Formula  System  Method  Remark  Core-level F 1s binding-energy shift (relative to F bonded to Ta in gaseous TaF5, a mean over 5 such atoms, after adding the adsorbate-free surface's work function) [eV]
clean NiAl(110) slab  F atom (bonded to Ta, and to Al of the surface; one of 2 alike) of intact adsorbed TaF5, coverage 1.08 per nm²  PBEsol ΔSCF on r2SCAN+rVV10 geometries  not checked against measurements  -3.19